VTaSe4 (P-6m2), spins ferromagnetic by PBE+D3(BJ) → formation enthalpy -0.74 eV/atom
monoclinic Ta₂Nb₃TiC₆ (Pm) by DFT-r2SCAN → formation enthalpy -0.79 eV/atom
orthorhombic Ga₃Al₃NAs₅ (Pmm2) by DFT-PBE → formation enthalpy -0.29 eV/atom
KSr2AsI2 (P-6m2) by rSCAN → formation enthalpy -1.65 eV/atom
In2PSb (P3m1) by DFT-PBEsol → formation enthalpy -0.07 eV/atom
CaTeO4 (Cmcm) by DFT-r2SCAN → formation enthalpy -1.79 eV/atom
trigonal NbWS₃Se (P3m1) by MACE-MPA-0 (machine-learned potential) (remark: doubtful: it includes the strain energy of another functional's geometry) → formation enthalpy -0.82 eV/atom
tetragonal RuIn₃ (P4₂/mnm) by DFT-r2SCAN → formation enthalpy -0.24 eV/atom
trigonal La₃Fe₅ZrO₁₄ (P321) by PBE+U → formation enthalpy -2.71 eV/atom
orthorhombic ordered Sn₀.₅Ge₀.₅Se₀.₅Te₀.₅ (Pmn2₁) by DFT (LDA) (remark: doubtful: it includes the strain energy of another functional's geometry) → formation enthalpy -0.21 eV/atom
Fe3PtNi8 (Pmmm) by DFT-PBEsol → formation enthalpy -0.10 eV/atom
La2HgSnO6 (R-3) by DFT-PBE → formation enthalpy -2.23 eV/atom
orthorhombic Ti₂SnO₆ (C222) by DFT-r2SCAN (remark: doubtful: it includes the strain energy of another functional's geometry) → formation enthalpy -2.61 eV/atom
orthorhombic TaWO₄ (Cmmm) by DFT (LDA) (remark: doubtful: it includes the strain energy of another functional's geometry) → formation enthalpy -2.55 eV/atom
Mg2PBr (R3m) by PET-OMat-S+D3(BJ) (machine-learned potential) → formation enthalpy -0.80 eV/atom
monoclinic ordered Ga₀.₅Al₀.₅N (Cm) by DFT (LDA) (remark: doubtful: it includes the strain energy of another functional's geometry) → formation enthalpy -1.29 eV/atom
orthorhombic ordered Ta₀.₇₅Nb₀.₂₅Ge (Pmmm) by DFT-PBE → formation enthalpy 0.06 eV/atom
monoclinic BaFeRhSi₉ (C2/c) by DFT-PBE → formation enthalpy -0.29 eV/atom
rhombohedral ordered CdS₀.₆Se₀.₄ (R3m) by DFT (LDA) → formation enthalpy -0.62 eV/atom
tetragonal Sr₃Ti₂ZrO₉ (P4/mmm) by DFT-r2SCAN (remark: doubtful: it includes the strain energy of another functional's geometry) → formation enthalpy -3.51 eV/atom
trigonal GaAl₂N₃ (P3m1) by PET-MAD-S 1.6 (machine-learned potential) → formation enthalpy -1.32 eV/atom
rhombohedral AgAu₂Sn (R3m) by SevenNet-l3i5 (machine-learned potential) → formation enthalpy -0.02 eV/atom
hexagonal TaReS₄ (P-6m2) by DFT (LDA) (remark: doubtful: it includes the strain energy of another functional's geometry) → formation enthalpy -0.86 eV/atom
3R-MoSSe (R3m) by DFT-PBE (remark: doubtful: it includes the strain energy of another functional's geometry) → formation enthalpy -0.75 eV/atom